Computed values

## tetragonal La-326 (space group I4/mmm)
r2SCAN+U results
avg. Bader charge (La): 2.10 e
avg. Bader charge (Ni): 0.89 e
avg. Bader charge (O): -1.34 e

## tetragonal Ag₂AuGeTe₄ (space group I4̄2m), 197Au Mössbauer spectrum
r2SCAN+rVV10 results
gold quadrupole splitting Δ: 0.51 mm/s
principal EFG component Vzz at the Au site: 4.79 ×10²¹ V/m²
ηQ(Au): 0.00

## triclinic KRuBr₅ (space group P1̄)
DFT-HSE06 results
computed minimum direct band gap: 1.27 eV

## YAu2 (space group I4/mmm)
DFT-r2SCAN results
principal EFG component Vzz at the Au site: -11.4 ×10²¹ V/m²
ηQ(Au): 0.00
magnitude of the Au quadrupole coupling constant: 151 MHz
frequency of the uppermost Au NQR line: 75.4 MHz

## orthorhombic Ti₃NiIr₂Zn₂Al (space group Amm2)
DFT-r2SCAN results
magnitude of the Ir quadrupole coupling constant: 180 MHz
frequency of the uppermost Ir NQR line: 90.7 MHz

## tetragonal Bi₂O₂Te(112)/tetragonal ZrO₂(001) heterostructure
r2SCAN+rVV10 with HSE06 band edges results
band offset CBM(film) − CBM(substrate): -1.83 eV

## M-type lutetium orthotantalate, substitutional W impurity at the Ta site (W_Ta), in the growth that favours it most
r2SCAN with HSE06 band edges results
energy of formation for net charge +1 with the electron chemical potential at the VBM: -3.46 eV
energy of formation for net charge 0 with the electron chemical potential at the VBM: 0.48 eV
energy of formation for net charge -1 with the electron chemical potential at the VBM: 5.15 eV

## orthorhombic BaAuGe₂ (space group Cmcm), 197Au Mössbauer spectrum
DFT-r2SCAN results
gold quadrupole splitting Δ: 4.75 mm/s
principal EFG component Vzz at the Au site: 42.8 ×10²¹ V/m²
ηQ(Au): 0.54